Computed values

1. MgTiPd2 (space group Fm-3m): r²SCAN formation enthalpy -0.61 eV atom⁻¹
2. Li1 S4 Sc1 Te1 (space group No. 74): r²SCAN formation enthalpy -1.11 eV atom⁻¹
3. ThSiH (space group Cmcm): r²SCAN formation enthalpy -0.70 eV atom⁻¹
4. Bi1 Na2 Np1 Se4 (space group No. 10): r²SCAN+rVV10 formation enthalpy -1.29 eV atom⁻¹
5. Co1 Sb2 Y1 (space group No. 129): r²SCAN formation enthalpy -0.64 eV atom⁻¹
6. Ag1 O6 Ru1 Ta1 (space group No. 149): r²SCAN formation enthalpy -1.58 eV atom⁻¹
7. Al1 Ga2 Ti3 (space group No. 65): r²SCAN formation enthalpy -0.50 eV atom⁻¹
8. Au1 La2 Pt4 Si3 (space group No. 115): r²SCAN formation enthalpy -1.03 eV atom⁻¹
9. Ag1 Au7 Sr2 (space group No. 115): r²SCAN formation enthalpy -0.48 eV atom⁻¹
10. C9H11ClN2O (space group No. 2): r²SCAN+rVV10 formation enthalpy -0.24 eV atom⁻¹
11. Cr4 Ir1 Mo1 (space group No. 216): r²SCAN formation enthalpy 0.15 eV atom⁻¹
12. Ca2 Cl1 Mn1 O3 (space group No. 129): r²SCAN+U+rVV10 formation enthalpy -2.75 eV atom⁻¹
13. C3 Ga3 Sc4 Ta2 (space group No. 15): r²SCAN formation enthalpy -0.73 eV atom⁻¹
14. Co1 Ga2 Ir1 O8 (space group No. 65): r²SCAN+U formation enthalpy -1.35 eV atom⁻¹
15. Co1 La1 Ni2 (space group No. 160): r²SCAN formation enthalpy -0.11 eV atom⁻¹
16. F3 Fe1 (space group No. 191): r²SCAN+U formation enthalpy -2.62 eV atom⁻¹ [experiment: F3 Fe1 (R-3c): formation enthalpy -1042 kJ/mol (298 K)]
17. Co1 K2 O6 Pd2 (space group No. 12): r²SCAN+U formation enthalpy -1.15 eV atom⁻¹
18. Cu6 Ga1 Zn3 (space group No. 11): r²SCAN formation enthalpy -0.09 eV atom⁻¹
19. Cu2 Ir1 K2 O6 (space group No. 166): r²SCAN+U formation enthalpy -1.05 eV atom⁻¹
20. Ag5 Au2 Ba4 (space group No. 10): r²SCAN formation enthalpy -0.39 eV atom⁻¹
21. Ni3 Sb2 Se2 (space group No. 12): r²SCAN formation enthalpy -0.26 eV atom⁻¹
22. In1 Pt1 Ru1 Zr1 (space group No. 119): r²SCAN formation enthalpy -0.71 eV atom⁻¹
23. Ba2 Cd1 O7 Si2 (space group No. 113): r²SCAN formation enthalpy -2.92 eV atom⁻¹
24. Cs2La2Te3S (space group P3m1): r²SCAN+rVV10 formation enthalpy -1.85 eV atom⁻¹